We ran DFT-LDA on a neutral N monovacancy (site 2 of 2) in BN (P6̄m2) (supercell of 36 atoms, under boron-rich conditions) (remark: doubtful: it includes the strain energy of another functional's geometry) and found that its defect formation energy is 5.6 eV.
We ran DFT (PBEsol) on a neutral O monovacancy (5-fold site) in MgTiO₃ (magnesium titanium oxide) (C2/m) (30-atom host supercell, chemical potentials taken from the elemental phases) and found that its defect formation energy is 6.1 eV.
When a neutral As-on-P antisite in ordered In₀.₅Ga₀.₅P₀.₅As₀.₅ (Pmm2) (32-atom host supercell, chemical potentials taken from the elemental phases) is calculated with MACE-MPA-0 (machine-learned potential), the defect formation energy is 0.0 eV.
We ran vdW-DF on a neutral Mo monovacancy in ordered W₀.₅Mo₀.₅S₀.₅Se₁.₅ (P3m1) (24-atom host supercell, chemical potentials taken from the elemental phases) (remark: doubtful: it includes the strain energy of another functional's geometry) and found that its defect formation energy is 4.8 eV.
When a neutral Cr monovacancy in TiCrC₂ (titanium chromium carbide) (R3̄m) (28-atom host supercell, chemical potentials taken from the elemental phases) is calculated with DFT (PBEsol), the defect formation energy is 5.0 eV.
When a neutral Sn-on-Zr antisite in ZrSnSe₄ (zirconium tin selenide) (P3̄m1) (24-atom host supercell, chemical potentials taken from the elemental phases) is calculated with DFT-LDA (remark: doubtful: it includes the strain energy of another functional's geometry), the defect formation energy is 3.6 eV.
We ran DFT (PBEsol) on a neutral Ta vacancy in CrTaSe4 (P-6m2) (24-atom cell, from the pure elements) (remark: doubtful: it includes the strain energy of another functional's geometry) and found that its defect formation energy is 3.8 eV.
When a neutral Nb-on-Ta antisite (site 2 of 2) in HfTa₂Nb₃N₆ (hafnium tantalum niobium nitride) (Pm) (24-atom host supercell, chemical potentials taken from the elemental phases) is calculated with DFT (r2SCAN) (remark: doubtful: it includes the strain energy of another functional's geometry), the defect formation energy is -0.2 eV.
When a neutral O monovacancy (next to 3 Cd and 1 Zn) in CdZn₂O₃ (cadmium zinc oxide) (P6₃mc) (48-atom host supercell, chemical potentials taken from the elemental phases) is calculated with DFT (PBEsol), the defect formation energy is 2.0 eV.
When a neutral Sb monovacancy (5-fold site) in Sb₂Se₃ (Pnma) (supercell of 40 atoms, under antimony-rich conditions) is calculated with PBE+D3(BJ), the defect formation energy is 2.8 eV.
We ran DFT (PBE) on a neutral Cs monovacancy in vacancy-ordered double perovskite Cs₂PdI₆ (36-atom host supercell, chemical potentials taken from the elemental phases) (remark: doubtful: it includes the strain energy of another functional's geometry) and found that its defect formation energy is 3.7 eV.
When a neutral Sb-on-Te antisite (site 1 of 4) in PbSb₄Te₇ (P3̄m1) (36-atom host supercell, chemical potentials taken from the elemental phases) is calculated with PET-OMAD-S (machine-learned potential) (remark: doubtful: it includes the strain energy of another functional's geometry), the defect formation energy is 0.5 eV.
We ran DFT (PBE) on a neutral Ga monovacancy (next to 1 N) in Ga₂NP (P3m1) (36-atom host supercell, chemical potentials taken from the elemental phases) and found that its defect formation energy is 2.2 eV.
We ran r²SCAN+D3(BJ) on a neutral Ga-on-B antisite in GaBSb2 (P-4m2) (64-atom cell, from the pure elements) (remark: doubtful: it includes the strain energy of another functional's geometry) and found that its defect formation energy is -1.9 eV.
When a neutral Te monovacancy (site 3 of 4) in kochkarite (PbBi₄Te₇) (36-atom host supercell, chemical potentials taken from the elemental phases) is calculated with PBE+D3(BJ), the defect formation energy is 1.9 eV.
When a neutral interstitial Li atom in MgZn₅O₆ (magnesium zinc oxide) (P3m1) (36-atom host supercell, chemical potentials taken from the elemental phases) is calculated with DFT (r2SCAN) (remark: doubtful: it includes the strain energy of another functional's geometry), the defect formation energy is 0.0 eV.
We ran revPBE+D3 on a neutral O vacancy (site 2 of 3) in theta-Al2O3 (C2/m) (30-atom cell, Al-rich) (remark: doubtful: it includes the strain energy of another functional's geometry) and found that its defect formation energy is 1.3 eV.
When a neutral Co monovacancy (4-fold site) in Co₃S₄ (cobalt sulfide) (I4₁/amd) (supercell of 28 atoms, under cobalt-rich conditions) is calculated with DFT (r2SCAN) (remark: doubtful: it includes the strain energy of another functional's geometry), the defect formation energy is 1.2 eV.
We ran rev-vdW-DF2 on a neutral interstitial Li atom in ordered MoS₁.₅Te₀.₅ (P3m1) (36-atom host supercell, chemical potentials taken from the elemental phases) and found that its defect formation energy is -0.3 eV.
We ran DFT (PBEsol) on a neutral Mo-on-Se antisite (site 4 of 4) in WMo3Se8 (Pmm2) (24-atom cell, from the pure elements) (remark: doubtful: it includes the strain energy of another functional's geometry) and found that its defect formation energy is 5.1 eV.
When a neutral O vacancy in magnesite (MgCO3) (R-3c) (40-atom cell, from the pure elements) is calculated with DFT (PBEsol), the defect formation energy is 5.2 eV.
We ran AM05 on a neutral O monovacancy (next to 1 Ru and 2 Ti) in TiRuO₄ (titanium ruthenium oxide) (P4̄2₁m) (24-atom host supercell, chemical potentials taken from the elemental phases) (remark: doubtful: it includes the strain energy of another functional's geometry) and found that its defect formation energy is 3.0 eV.
We ran PET-OMAD-S (machine-learned potential) on a neutral Si-on-Ti antisite (next to 3 Ge and 7 Si) in ordered TiGe₀.₅Si₁.₅ (C2) (36-atom host supercell, chemical potentials taken from the elemental phases) and found that its defect formation energy is 3.9 eV.
When a neutral As-on-Al antisite in Al2PAs (P-4m2) (32-atom cell, from the pure elements) is calculated with PET-OMAD-S (machine-learned potential), the defect formation energy is 2.2 eV.
When a neutral P-on-Al antisite (site 4 of 4) in ordered AlP₀.₇₅Sb₀.₂₅ (Cm) (32-atom host supercell, chemical potentials taken from the elemental phases) is calculated with DFT (r2SCAN), the defect formation energy is 3.4 eV.
We ran DFT (PBE) on a neutral N interstitial in YScIn2N4 (Pmmm) (32-atom cell, from the pure elements) (remark: doubtful: it includes the strain energy of another functional's geometry) and found that its defect formation energy is 2.7 eV.
When a neutral O monovacancy (site 2 of 3) in alpha-BiB₃O₆ (C2) (30-atom host supercell, chemical potentials taken from the elemental phases) is calculated with DFT (r2SCAN) (remark: doubtful: it includes the strain energy of another functional's geometry), the defect formation energy is 5.0 eV.
We ran MACE-MPA-0+D3(BJ) (machine-learned potential) on a neutral interstitial O atom in ordered SbTe₀.₅Se₀.₅ (P3m1) (36-atom host supercell, chemical potentials taken from the elemental phases) and found that its defect formation energy is -0.8 eV.
We ran DFT (r2SCAN) on a neutral Ge monovacancy (site 4 of 4) in Ge₄Si₃C (R3m) (32-atom host supercell, chemical potentials taken from the elemental phases) and found that its defect formation energy is 2.2 eV.
When a neutral Ta monovacancy in ZrTaB₄ (zirconium tantalum boride) (P6/mmm) (24-atom host supercell, chemical potentials taken from the elemental phases) is calculated with DFT (r2SCAN) (remark: doubtful: it includes the strain energy of another functional's geometry), the defect formation energy is 2.2 eV.
When a neutral Te monovacancy (site 3 of 3) in ordered CdS₀.₁₂₅Se₀.₁₂₅Te₀.₇₅ (Pmm2) (32-atom host supercell, chemical potentials taken from the elemental phases) is calculated with PBE+D4 (remark: doubtful: it includes the strain energy of another functional's geometry), the defect formation energy is 2.5 eV.
We ran DFT (PBEsol) on a neutral Ca monovacancy in MgCu2-type CaAl₂ (supercell of 24 atoms, under aluminum-rich conditions) (remark: doubtful) and found that its defect formation energy is 1.3 eV.